Simulation summary

crystal; symmetry; case; functional; bulk modulus B [GPa]
triclinic C₁₆H₂₂Br₆F₂P₂Sn; P-1, No. 2; -; rVV10; 10
trigonal ordered CdS₀.₅Se₀.₂₅Te₀.₂₅; P3m1, No. 156; -; r²SCAN; 52
orthorhombic Ca₃Cu₂O₅; Immm, No. 71; -; SevenNet-l3i5 (machine-learned potential); 110
orthorhombic Ba₂AuN; Cmcm, No. 63; -; MACE-MPA-0 (machine-learned potential); 36
tetragonal K₂CdSiTe₄; I-42m, No. 121; -; GGA-PBEsol; 20
cubic UPt₄Au; F-43m, No. 216; -; PET-OMat-S (machine-learned potential); 194
BaNiPb2; Cmcm; -; SevenNet-l3i5 (machine-learned potential); 42
tetragonal CaTa₂O₆; P4/mmm, No. 123; lattice parameters set to SrTa₂O₆ values; MACE-MPA-0 (machine-learned potential); 177